- MoCp adsorbed on Si-terminated Mo5Si3(110): rev-vdW-DF2 shortest bond from adsorbate Mo to surface Si 2.41 Å, shortest bond from adsorbate Mo to surface Mo 2.95 Å, longest Mo-C bond length within the adsorbate 2.34 Å, C-C bond length within the adsorbate 1.43 Å